First-principles data

bare Ge(111), with adatoms and rest atoms (2×2), etch step COF2(g) → COF (on 1 Ge) + F (on 1 Ge) (COF2 breaking its C-F bond), 1.66 nm² supercell / RPBE//r2SCAN+rVV10 (remark: not checked against measurements) / E_ads of the reactant (negative if bound): 0.09 eV / E_rxn (product minus isolated reactants): -1.02 eV
α-cristobalite SiO₂(101) with a single-silanol density of 4.9 nm⁻², reaction O-H* + [Cu(iPr-amd)]2 → O-Cu2(iPr-amd)* + HiPr-amd (first ligand exchange; iPr-amd = N,N'-diisopropylacetamidinato), 1.63 nm² surface cell / r2SCAN+rVV10 (remark: not checked against measurements) / E_ads before reaction (negative = bound): -1.68 eV / E(separated products) − E(separated reactants): 0.07 eV / energy of the separated products relative to the separated reactants for the best site identified: -0.03 eV / ΔE (separated reactants → adsorbed products, before desorption): -1.26 eV / E_des of the gas-phase product: 1.32 eV
H-covered Si(001)-2×1 with unrebonded SB steps, reaction SnH4(g) + H* → SnH3* + H2(g) (exchange with a surface group; the molecule's Sn atom gives one of its own H atoms to the leaving group, and takes the surface's) at a surface Si atom at a step's edge, surface cell area 4.73 nm² / RPBE//r2SCAN+rVV10 (remark: not checked against measurements) / reactant adsorption energy (negative if bound): 0.18 eV / energy of reaction between isolated reactants and isolated products: 0.09 eV / reaction energy ΔE, separated reactants → adsorbed products (before desorption): 0.18 eV / desorption energy of the gas-phase product: -0.09 eV
amorphous Al₂O₃ (7.2 F nm⁻²), ligand transfer F* + GaCl3 → Cl* + GaFCl2, which hands Cl to a top Al atom (originally bonded to 2 O and 2 F), surface unit cell of 1.11 nm² / ωB97M-V//r2SCAN+rVV10 (remark: not checked against measurements; one patch of a glass that a learned potential made; the surface is metastable, as it has a lower form) / reactant adsorption energy before reaction (negative means binding): -1.52 eV / E_rxn, isolated reactants to isolated products: 0.57 eV / reaction energy before product desorption, relative to the separated reactants: -0.49 eV / desorption energy of the volatile product: 1.06 eV